r2SCAN+rVV10 gives C7H3NO4Zn [Pna21] an effective mass of holes in the a direction of 1.6 m₀ and an effective hole mass parallel to b of 41 m₀.
r2SCAN gives cubic VNa$_{8}$P$_{4}$ [Fd$\bar{3}$m] a vanadium 3d density of states at the Fermi energy per eV per vanadium atom of 1.28 and a phosphorus 3p density of states at the Fermi energy per eV per phosphorus atom of 0.13.
r2SCAN shifted to the HSE06 gap gives monoclinic PdLiKF$_{5}$ [C2/c] a zero-frequency electronic refractive index of 1.83, an electronic contribution to the dielectric constant of 3.36, a refractive index at a wavelength of 589 nm of 2.10, an optical anisotropy Δn in the long-wavelength limit of 0.737, a double refraction for 589 nm light of 1.291 and a direct absorption edge (α = 1 μm⁻¹) of 2.64 eV.
r2SCAN predicts that KPdCl2F [P4/mmm] has an avg. Bader vol. (K) of 20.7 Å³, an avg. Bader vol. (Pd) of 14.8 Å³, an avg. Bader vol. (Cl) of 27.0 Å³ and an avg. Bader vol. (F) of 15.3 Å³.